{"formula": "Pt3SrSi2", "sg": "P6/mmm, #191", "xc": "DFT-PBEsol", "bulk modulus [GPa]": 159}
{"formula": "Sr2Cu4AsSb3", "sg": "P-4m2", "case": "neutral Cu vacancy (site 2 of 3), 30-atom cell", "xc": "DFT-HSE06", "density of states within about 0.4 eV of the Fermi level [states/eV per atom]": 0.283}
{"formula": "VTiMnSe4", "sg": "P1, #1", "case": "tin atom occupying a titanium lattice site (Sn_Ti), site fraction 1/4", "xc": "sX-LDA", "theoretical widest gap near the Fermi level [eV]": 0.951, "theoretical gap between filled and empty levels [eV]": 0.951, "net spin moment of the cell [μB]": 0.000, "largest spin moment on one atom [μB]": 4.682}
{"formula": "Au4TaZr15C8As4", "sg": "P3m1, #156", "xc": "DFT-r2SCAN", "density of states within about 0.4 eV of the Fermi level [states/eV per atom]": 0.489}
{"formula": "Co2TeO3Cl2", "case": "nanosheet", "xc": "r2SCAN-L", "largest spin moment on one atom [μB]": 2.544}
{"formula": "Ag2Ca3Ba2(110) surface", "sg": "C2/m, #12", "case": "8.4 Å thick layer", "xc": "DFT-PBEsol", "work function [eV]": 2.62}
{"formula": "MoWS3Se", "case": "nanosheet", "xc": "BLYP", "remark": "doubtful", "ionization energy [eV]": 5.64}
{"formula": "NiPd3Pt4", "sg": "C2/m, #12", "case": "neutral vacancy on the platinum sublattice (V_Pt) (next to 3 Ni, 5 Pd and 4 Pt), 32-site supercell", "xc": "SOGGA", "density of states within about 0.4 eV of the Fermi level [states/eV per atom]": 1.543, "spin polarisation near the Fermi level [%]": -19.02, "net spin moment of the cell [μB]": 8.033, "largest spin moment on one atom [μB]": 0.858}
{"formula": "SnGe6Se2S3Te2", "sg": "Imm2", "xc": "DFT-HSE06", "theoretical band gap [eV]": 0.23}
{"formula": "Ag3Cu2Al2", "sg": "R3m", "case": "(11-20) surface, 7.0 Å film", "xc": "DFT (LDA)", "work function [eV]": 4.57}
{"formula": "TaTiO4", "sg": "P21/c, #14", "xc": "r2SCAN+rVV10", "largest spin moment on one atom [μB]": 0.693}
{"formula": "VScO4", "sg": "C2/c, #15", "case": "hafnium atom occupying a scandium lattice site (Hf_Sc), site fraction 1/4", "xc": "DFT-PBEsol", "net spin moment of the cell [μB]": 0.998, "largest spin moment on one atom [μB]": 0.289}